DFT results

formula & symmetry & theory & magnetization M [μB/atom] \\
\hline
rhombohedral MgTe (magnesium telluride) & R-3m & r²SCAN+rVV10 & 0.0 \\
hexagonal zirconium iridium antimonide Zr$_5$IrSb$_3$ & P6$_3$/mcm & DFT (r2SCAN) & 0.0 \\